DFT results

| Compound | Case | Functional | Remark | Result |
|---|---|---|---|---|
| Br_i at the Si0.75Ge0.25/Si(001) heterointerface | impurity sheet density 1.69×10¹⁴ cm⁻² | r2SCAN | the alloy is an ordered stand-in | relative energy of an interstitial in bulk silicon (main interface site as zero) 0.18 eV; relative energy of the interface interstitial (main interface site as zero) 0.00 eV; interstitial site energy in the bulk-like region of Si0.75Ge0.25, referenced to the main interfacial site -0.02 eV |
| substitutional Te at the SiO2/Si(001) interface, Si site, rough interface model | impurity sheet density 1.69×10¹⁴ cm⁻² | r2SCAN | energies inside the oxide are probably several eV too high; a lone dopant may differ; an idealized interface; this method failed its lab check | ΔE vs. main interface site (Si site, Si interior) 1.43 eV; energy change on moving the solute from the main interface site to a substitutional site in the 6th Si atomic layer 1.41 eV; solute energy relative to the main interface site (Si site, third atomic layer on the Si side) 0.86 eV; ΔE(X_Si, interface) vs. main interface site 0.00 eV; energy with respect to the main interfacial site when replacing Si in the first atomic layer of silicon 2.26 eV; energy change on moving the impurity from the main interface site to a substitutional site in the second atomic layer of Si 1.01 eV |
| Na_i at the Ge/Si0.25Ge0.75(001) heterointerface | impurity sheet density 1.59×10¹⁴ cm⁻² | r2SCAN | the alloy is an ordered stand-in | interstitial site energy in the bulk-like region of Si0.25Ge0.75, referenced to the main interfacial site -0.02 eV; relative energy of the interface interstitial (main interface site as zero) 0.00 eV; relative energy of an interstitial in bulk germanium (main interface site as zero) 0.04 eV |
| SiO2/Si(110):As_Si, interface site, abrupt model | impurity sheet density 1.59×10¹⁴ cm⁻² | r2SCAN | a nearly equal site gives another shift; energies inside the oxide are probably several eV too high; an idealized interface; this method failed its lab check | energy change on moving the impurity from the main interface site to the O site in the bulk of SiO2 0.81 eV |
| Si→N substitution at the Er3Si5(11-21)/Si(001) junction interface | impurity sheet density 1.69×10¹⁴ cm⁻² | HSE06 | another sort of site lies lower; a lone dopant may differ; an idealized interface; the same calculation in r2SCAN failed its lab check | ΔE vs. main interface site (Si site, Si interior) 2.49 eV; solute energy relative to the main interface site (Si site, third atomic layer on the Si side) 1.52 eV; energy difference ΔE for Si-site substitution in the first Er3Si5 atomic layer, measured from the main interface site 0.00 eV; relative energy of the interface interstitial (main interface site as zero) -0.99 eV; ΔE(X_Si, interface) vs. main interface site 0.00 eV; energy change on moving the impurity from the main interface site to the Si site in the bulk of Er3Si5 0.81 eV |
| Ga in place of Si at the interface of PtSi(001) on Si(001) | 0.84×10¹⁴ per cm² | r2SCAN | an idealized interface; this method failed its lab check | energy change on moving the impurity from the main interface site to the Si site in the bulk of PtSi -0.04 eV |
| O interstitial at the CoSi2(110)/Si(110) interface | impurity sheet density 1.59×10¹⁴ cm⁻² | r2SCAN | the contact is strongly strained; an idealized interface; this method failed its lab check | relative energy of an interstitial in bulk silicon (main interface site as zero) 0.07 eV; relative energy of the interface interstitial (main interface site as zero) 0.00 eV; interstitial site energy in the bulk-like region of CoSi2, referenced to the main interfacial site 1.42 eV; energy change on moving the impurity from the main interface site to the Co site in the bulk of CoSi2 1.37 eV |
| N in place of Si at the interface of CoSi2(111) on Si(111), type A | 1.95×10¹⁴ per cm² | r2SCAN | another sort of site lies lower; the contact is strongly strained; an idealized interface; this method failed its lab check | relative energy of an interstitial in bulk silicon (main interface site as zero) 0.80 eV; ΔE vs. main interface site (Si site, Si interior) 1.03 eV; energy change on moving the solute from the main interface site to a substitutional site in the 6th Si atomic layer 0.96 eV; solute energy relative to the main interface site (Si site, third atomic layer on the Si side) 0.86 eV; energy change on moving the impurity from the main interface site to a substitutional site in the second atomic layer of Si 0.00 eV; energy with respect to the main interfacial site when replacing Si in the first atomic layer of silicon 0.61 eV |
| bismuth occupying the antimony site at the boundary between the InAs layer and the underlying GaSb(001) | impurity sheet density 1.33×10¹⁴ cm⁻² | HSE06 | - | energy change on moving the impurity from the main interface site to the Sb site in the bulk of GaSb 0.00 eV; relative energy ΔE at the substitutional Sb site in the third atomic layer of GaSb (main interface site taken as zero) 0.00 eV; energy difference ΔE for Sb-site substitution in the first GaSb atomic layer, measured from the main interface site 0.00 eV |
| Si→Te substitution at the NiSi(101)/Si(111) junction interface | impurity sheet density 1.95×10¹⁴ cm⁻² | HSE06 | an idealized interface; the same calculation in r2SCAN failed its lab check | ΔE vs. main interface site (Si site, Si interior) 2.49 eV; solute energy relative to the main interface site (Si site, third atomic layer on the Si side) 1.56 eV; energy difference ΔE for Si-site substitution in the first NiSi atomic layer, measured from the main interface site 0.00 eV; energy change on moving the impurity from the main interface site to the Si site in the bulk of NiSi 2.15 eV |
| Si→Sn substitution at the Ti5Si3(10-11)/Si(001) junction interface | impurity sheet density 1.69×10¹⁴ cm⁻² | HSE06 | another sort of site lies lower; the contact is strongly strained; an idealized interface; the same calculation in r2SCAN failed its lab check | ΔE vs. main interface site (Si site, Si interior) 0.42 eV; solute energy relative to the main interface site (Si site, third atomic layer on the Si side) 0.00 eV; energy with respect to the main interfacial site when replacing Si in the first atomic layer of silicon 0.11 eV; energy change on moving the impurity from the main interface site to the Si site in the bulk of Ti5Si3 1.46 eV |
| As in place of Ge or Si at the interface of Si0.75Ge0.25 on Si(001) | 1.69×10¹⁴ per cm² | r2SCAN | the alloy is an ordered stand-in | energy change on moving the impurity from the main interface site to the Si site in the bulk of Si0.75Ge0.25 0.05 eV; energy change on moving the impurity from the main interface site to the Ge site in the bulk of Si0.75Ge0.25 -0.01 eV |